DFT results

hydroxyl-covered monoclinic HfO2(-111) with OH densities of 2.3 nm⁻² (terminal) and 2.3 nm⁻² (bridging), surface Hf atom (bonded to 6 O, and to O of the adsorbate; 1.5 Å below the adsorbate-free surface's top heavy atom; one of 2 alike) beside the adsorbed product of the step O-H* + Hf(OtBu)4 → O-Hf(OtBu)3* + tBuOH, at a coverage of 0.76/nm² by HSE06 ΔSCF on r²SCAN+rVV10 geometries (remark: its lab check passed, but had no case like this; the product may have lower forms; less sure for a transition metal in a compound) => Hf 4f7/2 relative binding energy (substrate line set to zero) 0.24 eV